{"compound": "bare Cu(111)", "system": "Si atom (bonded to 2 F, and to 3 Cu of the surface) of intact adsorbed SiF2, coverage 1.14 per nm²", "method": "r2SCAN ΔSCF on r2SCAN+rVV10 geometries", "remark": "not checked against measurements", "XPS chemical shift of Si 2p3/2 vs. Si bonded to 2 F in SiF₂(g) (adsorbate-free surface work function added) [eV]": -4.48, "Si 2p3/2 binding-energy shift excluding final-state relaxation, with the pre-adsorption surface work function added (reference: Si bonded to 2 F in gas-phase SiF₂) [eV]": 0.31, "final-state (FS) term of the Si 2p3/2 CLS (ref. Si bound to 2 F in SiF₂ gas, adsorbate-free surface WF added) [eV]": -4.79}
{"compound": "gaseous dichlorosilane (SiH2Cl2)", "system": "Si atom (bonded to 2 H and 2 Cl), gas phase, single molecule", "method": "CCSD(T) with a fixed core hole on r2SCAN+rVV10 geometries", "ΔBE(Si 2p3/2) vs. gas-phase SiH₄ (reference Si bonded to 4 H) [eV]": 1.68}
{"compound": "bare (010) surface of NiSi (space group Pnma, b < a and b < c)", "system": "Si atom (in C3H9Si; bonded to 3 C, and to Si of the surface) of reacted SiMe3(NHSiMe3) (split into C3H9Si (on Si) and C3H10NSi (on Si)), areal coverage of 0.44 per square nanometer", "method": "r2SCAN ΔSCF on r2SCAN+rVV10 geometries", "remark": "not checked against measurements; the thin slab distorts; the surface is metastable, as it has a lower form; other products may be lower", "core-level Si 2p3/2 binding-energy shift (relative to Si bonded to N and 3 C in gaseous SiMe3(NHSiMe3), after adding the adsorbate-free surface's work function) [eV]": -1.59, "initial-state part of the Si 2p3/2 shift (relative to Si bonded to N and 3 C in gaseous SiMe3(NHSiMe3), after adding the adsorbate-free surface's work function) [eV]": 0.81, "final-state (screening) part of the Si 2p3/2 shift (relative to Si bonded to N and 3 C in gaseous SiMe3(NHSiMe3), after adding the adsorbate-free surface's work function) [eV]": -2.40}
{"compound": "SiO₂(101) (α-cristobalite, single SiOH: 4.9 nm⁻²)", "system": "Si atom (in C6H18BiClSbSi2; bonded to 3 C and Sb; one of 2 alike) of the adsorbed product of the step O-BiCl2* + Sb(SiMe3)3 → O-BiCl(Sb(SiMe3)2)* + SiMe3Cl (earlier: BiCl3 binds at O-H and loses Cl as HCl), areal coverage of 0.61 per square nanometer", "method": "r2SCAN ΔSCF on r2SCAN+rVV10 geometries", "remark": "not checked against measurements; the product may have lower forms; less sure, as electrons probably drifted into a level that the hole pulls down", "core-level Si 2p3/2 binding-energy shift (relative to Si bonded to 3 C and Sb in gaseous Sb(SiMe3)3) [eV]": 0.03, "final-state (screening) part of the Si 2p3/2 shift (relative to Si bonded to 3 C and Sb in gaseous Sb(SiMe3)3) [eV]": -0.54}